DFT results

With HSE06 (partly with r2SCAN force constants) + T-matrix and Boltzmann transport, we obtain for P on As's site in cubic BAs [F-43m] (neutral, 1e20 defects/cm³) (remark: the same calculation in r2SCAN missed its lab check) a lattice thermal conductivity at 300 K with defect scattering from the mass difference only of 282 W m-1 K-1 and a κL (300 K, defect IFC perturbation only) of 1080 W m-1 K-1.